Formula; Symmetry; Theory; Remark; Energy relative to the P4/mmm order with 67% unlike pairs [meV/atom]
Co-Al-Sn compound Co2AlSn; Cmcm; r2SCAN; doubtful: it includes the strain energy of another functional's geometry; -16.34
Ru-Pt-Al compound RuPtAl2; Fmm2; r2SCAN+rVV10; doubtful: it includes the strain energy of another functional's geometry; 31.85